Calculated properties

Q: What does r2SCAN give for Co<sub>3</sub>Ho<sub>2</sub>Si<sub>5</sub> (space group C2/c)?
A: The stiffness coefficient c<sub>11</sub> is 288 GPa, the stiffness coefficient c<sub>12</sub> is 115 GPa, the stiffness coefficient c<sub>13</sub> is 70.0 GPa, the stiffness coefficient c<sub>22</sub> is 261 GPa, the stiffness coefficient c<sub>23</sub> is 94.6 GPa and the stiffness coefficient c<sub>33</sub> is 259 GPa.

Q: What does r2SCAN+rVV10 give for Pa<sub>3</sub>LiK<sub>4</sub>S<sub>8</sub> (space group R-3m)?
A: The magnetic moment on the protactinium atom is 1.01 Bohr magnetons.

Task: estimate the r2SCAN result for Sn<sub>3</sub>Pt<sub>4</sub>ScSr<sub>2</sub> (space group P-4m2).
Answer: average Bader volume of Sr 19.2 Å3, average Bader volume of Sc 12.3 Å3, average Bader volume of Pt 28.7 Å3 and average Bader volume of Sn 21.8 Å3

Task: estimate the r2SCAN+U+rVV10 result for V<sub>3</sub>Na<sub>2</sub>Br<sub>8</sub> (space group R-3m).
Answer: VB1–VB2 splitting in the spin channel of the VBM 0.00 eV

Q: What does r2SCAN give for BiAu<sub>2</sub>Tb<sub>5</sub> (space group I4/mcm)?
A: The unscreened free-electron (Drude) plasma energy is 2.29 eV, the minimum unscreened plasma energy over polarizations is 2.15 eV, the lowest plasmon energy is 13.20 eV, the −ε′/ε″ (633 nm) is 0.16, the absorptance averaged over the solar spectrum in the opaque limit is 47 % and the luminous transmittance of a 10 nm thick film is 39 %.

Task: estimate the r2SCAN result for Ir<sub>4</sub>ZrCa (space group F-43m).
Answer: imaginary part of the dielectric constant due to interband transitions at 0.5 eV 109, imaginary part of the dielectric constant due to interband transitions at 0.75 eV 79, imaginary part of the dielectric constant due to interband transitions at 1 eV 74, imaginary part of the dielectric constant due to interband transitions at 1.25 eV 49, imaginary part of the dielectric constant due to interband transitions at 1.5 eV 44 and imaginary part of the dielectric constant due to interband transitions at 2 eV 48

Q: What does r2SCAN+rVV10 give for ordered Mg<sub>0.5</sub>Zn<sub>0.5</sub>Se (space group Pna2<sub>1</sub>)?
A: The electron DOS effective mass is 0.18 m_e, the N<sub>c</sub> at 300 K is 1.9e+18 cm^-3, the E<sub>CB2</sub> − E<sub>CB1</sub> is 0.94 eV, the m<sub>h</sub>* is 1.4 m_e, the hole DOS mass m<sub>dh</sub> is 2.2 m_e and the N<sub>v</sub> at 300 K is 8.1e+19 cm^-3.

Q: What does r2SCAN give for Rh<sub>3</sub>V<sub>2</sub>MgSb<sub>3</sub> (space group Cc)?
A: The VB1–VB2 splitting is 0.02 eV.